First-principles data

## ZrBr2 (zirconium dibromide) [P-1, no. 2]
r2SCAN+rVV10 results
mean Zr Bader volume: 16.9 Å^3
mean Br Bader volume: 32.9 Å^3

## La5Co2Pd [I4/mcm]
r2SCAN meta-GGA results
net spin moment: 0.0 μB per atom

## K3Pr(PO4)2 [P2_1/m, no. 11]
r2SCAN meta-GGA results
stiffness matrix element C11: 90.1 GPa
stiffness matrix element C12: 28.7 GPa
stiffness matrix element C13: 34.7 GPa
stiffness matrix element C22: 102 GPa
stiffness matrix element C23: 34.6 GPa
stiffness matrix element C33: 139 GPa

## Sc2InS [R3m, no. 160]
r2SCAN meta-GGA results
B_0: 80 GPa